{"formula": "an isolated pair of neutral Be and Co atoms", "case": "lowest electronic state found, spin-unrestricted", "xc": "scalar-relativistic r²SCAN", "net number of unpaired spins (0.35 Å apart)": 1, "net number of unpaired spins (0.4 Å apart)": 1, "net number of unpaired spins (0.45 Å apart)": 1, "net number of unpaired spins (0.5 Å apart)": 1, "net number of unpaired spins (0.6 Å apart)": 1, "net number of unpaired spins (0.7 Å apart)": 1}
{"formula": "isolated neutral Li–Re atom pair", "case": "lowest electronic state found, unrestricted calculation", "xc": "scalar-relativistic r²SCAN", "net number of unpaired spins (0.125 Å apart)": 2, "net number of unpaired spins (0.15 Å apart)": 2, "net number of unpaired spins (0.2 Å apart)": 2, "net number of unpaired spins (0.25 Å apart)": 2, "net number of unpaired spins (0.5 Å apart)": 2, "net number of unpaired spins (0.6 Å apart)": 2}
{"formula": "an isolated pair of neutral Kr and Pt atoms", "case": "lowest electronic state found, spin-unrestricted", "xc": "scalar-relativistic MP2", "remark": "unlike r2SCAN's", "net number of unpaired spins (2.6 Å apart)": 0.00}
{"formula": "isolated neutral Ti–Ni atom pair", "case": "lowest electronic state found, unrestricted calculation", "xc": "scalar-relativistic CCSD(T)", "remark": "unlike r2SCAN's", "net number of unpaired spins (1.6 Å apart)": 0.00}
{"formula": "an isolated pair of neutral He and Mo atoms", "case": "lowest electronic state found, spin-unrestricted", "xc": "scalar-relativistic CCSD(T)", "remark": "unlike r2SCAN's", "net number of unpaired spins (0.4 Å apart)": 2, "net number of unpaired spins (0.7 Å apart)": 0.00, "net number of unpaired spins (0.8 Å apart)": 0.00, "net number of unpaired spins (0.9 Å apart)": 0.00, "net number of unpaired spins (1.4 Å apart)": 4, "net number of unpaired spins (1.5 Å apart)": 4}
{"formula": "an isolated pair of neutral Tc and Sn atoms", "case": "lowest electronic state found, spin-unrestricted", "xc": "scalar-relativistic LDA", "remark": "unlike r2SCAN's", "net number of unpaired spins (1.5 Å apart)": 1}
{"formula": "isolated neutral K–Xe atom pair", "case": "lowest electronic state found, unrestricted calculation", "xc": "scalar-relativistic r²SCAN", "net number of unpaired spins (3.25 Å apart)": 1, "net number of unpaired spins (3.5 Å apart)": 1, "net number of unpaired spins (3.75 Å apart)": 1}
{"formula": "an isolated pair of neutral Kr and I atoms", "case": "lowest electronic state found, spin-unrestricted", "xc": "scalar-relativistic r²SCAN", "net number of unpaired spins (0.3 Å apart)": 3, "net number of unpaired spins (0.35 Å apart)": 1, "net number of unpaired spins (0.4 Å apart)": 1, "net number of unpaired spins (0.45 Å apart)": 3, "net number of unpaired spins (0.5 Å apart)": 7, "net number of unpaired spins (0.6 Å apart)": 3}
{"formula": "isolated neutral Be–Ar atom pair", "case": "lowest electronic state found, unrestricted calculation", "xc": "scalar-relativistic LDA", "remark": "unlike r2SCAN's", "net number of unpaired spins (0.7 Å apart)": 0.00}
{"formula": "an isolated pair of neutral Mo and Ru atoms", "case": "lowest electronic state found, spin-unrestricted", "xc": "scalar-relativistic CCSD(T)", "remark": "less sure, as one determinant describes the pair poorly; unlike r2SCAN's", "net number of unpaired spins (1.1 Å apart)": 2}
{"formula": "isolated neutral N–Rb atom pair", "case": "lowest electronic state found, unrestricted calculation", "xc": "scalar-relativistic r²SCAN", "net number of unpaired spins (0.15 Å apart)": 2, "net number of unpaired spins (0.2 Å apart)": 2, "net number of unpaired spins (0.25 Å apart)": 2, "net number of unpaired spins (0.4 Å apart)": 2, "net number of unpaired spins (0.45 Å apart)": 2, "net number of unpaired spins (0.5 Å apart)": 0.00}
{"formula": "isolated neutral He–Mg atom pair", "case": "lowest electronic state found, unrestricted calculation", "xc": "scalar-relativistic r²SCAN", "net number of unpaired spins (0.05 Å apart)": 2, "net number of unpaired spins (0.07 Å apart)": 2, "net number of unpaired spins (0.1 Å apart)": 2, "net number of unpaired spins (0.125 Å apart)": 2, "net number of unpaired spins (0.15 Å apart)": 2, "net number of unpaired spins (0.2 Å apart)": 2}